Cleavage fracture along a (111) sheet of N_i defects in Si (No. 227) (1.95 N atoms/nm² (1 per 4 primitive surface cells), charge-neutral supercell, cleaved between atomic layers 2.36 Å apart) was studied in HSE06 on r²SCAN geometries (remark: not checked against measurements; may depend on the slab's thickness; less certain, as the guest may lift the face's reconstruction), where its segregation energy per N atom from the bulk to the relaxed fracture surface (negative for an embrittler) equals -2.26 eV and its relative shift of the relaxed separation work from the pure-crystal value equals -23.1 %.